According to HSE06 on r2SCAN geometries, In-doped Si$_3$Ge (P-4m2, 3.12% of Ge sites substituted, 3.8×10²⁰ cm⁻³) (ordered alloy, neutral dopants in a periodic supercell, undoped r2SCAN lattice parameters, without SOC) (remark: not checked against measurements) has a doped-to-undoped band velocity ratio at the Fermi surface, corrected for supercell band folding of 0.94, a spectral weight of the unfolded band at the Fermi surface of 75 %, a projection of the band onto In atoms at the Fermi surface of 7.3 % and a Fermi-surface band character from the original atom on the dopant site, before substitution of 1.1 %.